- monoclinic Cu2Ga2Te3Se (No. 5): HSE06 theoretical minimum direct band gap 1.28 eV
- Sr3MoO6 (P21/c): HSE06 theoretical minimum direct band gap 3.97 eV, mass per unit volume 5.17 g/cm^3, signed distance to the hull of all other phases (positive above) 7 meV/atom
- tetragonal Zn5Te4S (No. 82): HSE06 theoretical minimum direct band gap 2.31 eV
- rhombohedral Li7NbO6 (No. 146): HSE06 theoretical minimum direct band gap 5.70 eV, mass per unit volume 3.10 g/cm^3, signed distance to the hull of all other phases (positive above) 37 meV/atom
- cubic Li2O (lithium oxide) (No. 225): r2SCANh theoretical minimum direct band gap 7.13 eV, mass per unit volume 2.09 g/cm^3, signed distance to the hull of all other phases (positive above) -744 meV/atom; vs experiment: density 2.01 g/cm³ (fluorite, X-ray)
- monoclinic Bi3InS6 (No. 11): HSE06 theoretical minimum direct band gap 1.87 eV
- tetragonal Rb2HgSnTe4 (No. 121): HSEsol theoretical minimum direct band gap 1.67 eV, mass per unit volume 5.85 g/cm^3, signed distance to the hull of all other phases (positive above) -16 meV/atom
- antifluorite magnesium germanide: HSE06 theoretical minimum direct band gap 1.79 eV; vs experiment: smallest direct gap 1.64 eV
- cubic Cs2Mg2W3O12 (No. 198): HSE06 theoretical minimum direct band gap 6.40 eV, theoretical band-gap energy (incl. SOC) 6.38 eV
- OsGe (P213): HSE06 theoretical minimum direct band gap 0.99 eV
- LiGdCl4 (I41/a): HSE06 theoretical minimum direct band gap 5.82 eV, theoretical band-gap energy (incl. SOC) 5.61 eV
- trigonal NaInP2Se6 (No. 163): HSE06 theoretical minimum direct band gap 2.26 eV
- orthorhombic BaTi4O9 (barium tetratitanate) (No. 59): HSE06 theoretical minimum direct band gap 4.68 eV
- triclinic Mg5O2(AsO4)2 (No. 2), ISPIN = 1: r2SCAN+U theoretical minimum direct band gap 3.60 eV
- orthorhombic SrLuCuSe3 (No. 63): HSE06 theoretical minimum direct band gap 2.18 eV
- monoclinic Na2Zn3F8 (No. 12): HSE06 theoretical minimum direct band gap 6.89 eV
- In2SnSe (I-42d): HSE06+D3 theoretical minimum direct band gap 0.30 eV, mass per unit volume 5.62 g/cm^3, signed distance to the hull of all other phases (positive above) 91 meV/atom
- rhombohedral KPd4F12 (No. 148): HSE06 theoretical minimum direct band gap 1.95 eV
- monoclinic NiVO4 (No. 15): HSE06 theoretical minimum direct band gap 2.19 eV, mass per unit volume 4.30 g/cm^3, signed distance to the hull of all other phases (positive above) 161 meV/atom
- monoclinic Cu2Al2TeS3 (No. 5): HSE06 theoretical minimum direct band gap 2.44 eV, mass per unit volume 4.06 g/cm^3, signed distance to the hull of all other phases (positive above) 43 meV/atom
- orthorhombic distrontium silicide: HSE06 theoretical minimum direct band gap 0.82 eV, mass per unit volume 3.37 g/cm^3, signed distance to the hull of all other phases (positive above) -28 meV/atom
- rhombohedral CaGaTi(PO4)3 (No. 161): r2SCAN+U theoretical minimum direct band gap 3.04 eV, theoretical band-gap energy (incl. SOC) 3.04 eV
- monoclinic AgBiW2O8 (silver bismuth tungstate) (No. 12): r2SCANh theoretical minimum direct band gap 3.80 eV, theoretical band-gap energy (incl. SOC) 3.24 eV, mass per unit volume 8.43 g/cm^3, signed distance to the hull of all other phases (positive above) -8 meV/atom
- trigonal SrSnTeO6 (No. 149): HSE06 theoretical minimum direct band gap 4.82 eV, theoretical band-gap energy (incl. SOC) 4.69 eV, mass per unit volume 5.44 g/cm^3, signed distance to the hull of all other phases (positive above) -35 meV/atom